According to DFT (r2SCAN), TaRuPb2O6 (P4/mmm, tetragonal) (-1% (110) biaxial strain) has a magnetic moment per atom of 0.10 μ_B/atom.